{"compound": "TiTaN2", "space_group": "I41/amd", "system": "Cr on Ti's site, an ordered alloy", "method": "r²SCAN", "partial charge on chromium from Bader analysis [e]": 1.55, "magnetic moment on the Cr atom [μB]": 2.48, "defect relaxation volume [Å3]": 0.0, "nearest Cr–N separation [angstrom]": 2.08}
{"compound": "Nb4N3", "space_group": "I4/mmm, no. 139", "system": "vacancy-mediated migration of chromium, substitutional on the Nb site, paired with V_Nb", "method": "r²SCAN", "net Bader charge of the Cr atom in the transition state [e]": 1.16, "μ(Cr) at the transition state [μB]": 2.15, "V_rel (saddle point) [Å3]": -6.8, "shortest Cr–N separation in the transition-state geometry [angstrom]": 2.06, "shortest Cr–Nb separation in the transition-state geometry [angstrom]": 2.54}
{"compound": "RuAl", "space_group": "Pm-3m, no. 221", "system": "vacancy-mediated migration of chromium, substitutional on the Al site, paired with V_Al", "method": "r²SCAN", "net Bader charge of the Cr atom in the transition state [e]": 0.83, "μ(Cr) at the transition state [μB]": 1.24, "V_rel (saddle point) [Å3]": 0.0, "shortest Cr–Ru separation in the transition-state geometry [angstrom]": 2.23}